First-principles data

Calculations on a freestanding (011)-oriented HfO$_{2}$ thin film 8 cation layers thick, cut from the ferroelectric orthorhombic Pca2_1 phase (polarization along c, 1 NH$_{2}$⁻ adsorbed on the positive surface and 1 H⁺ on the negative surface per 37 Å² cell) with HSE06 on r2SCAN+rVV10 geometries (remark: not checked against measurements) yield a surface energy (mean of both faces, relative to the crystal and free NH3 at 0 K) of 1.3 J/m2, an energy relative to the bulk monoclinic (P21/c) phase and free NH3 at 0 K of 438.4 meV per cation and an energy of the crystal that it was cut from relative to the bulk monoclinic (P21/c) phase of 72.4 meV per cation.